Crystal; Symmetry; Case; Method; Result
Cr₄MoSc; F4̄3m, No. 216; -; PET-OMat-S (machine-learned potential); min. optical phonon freq. at Γ (imag. as negative) 176.3 1/cm
Zn₄CdMgSe₂Te₄; C222, No. 21; +3.6% shear strain between [100] and [010]; r2SCAN; "avg. NN distance r_NN 2.593 Å; minimum first-shell distance around Zn 2.510 Å; largest Zn–ligand distance in the first coordination shell 2.648 Å"